Compound, Symmetry, Case, Method, Remark, Result
RbLiMgS2, I-4m2, on the lattice of KLiMgS2, HSE06, -, theoretical E_gap 4.4 eV
GaInMnTe4, I-4, -, LDA, not the ground state, maximum site-projected spin moment 3.959 Bohr magnetons